KCuH3 [Pm-3m] by PET-OMat-S (machine-learned potential) → arithmetic mean of the Voigt and Reuss shear moduli 40.70 GPa, isotropic Young's modulus in the Voigt–Reuss–Hill (VRH) scheme 98.44 GPa, elastic stiffness c11 89.32 GPa, elastic stiffness c12 40.02 GPa, elastic stiffness c44 56.95 GPa, Poisson's ratio from the Hill-averaged bulk and shear moduli 0.209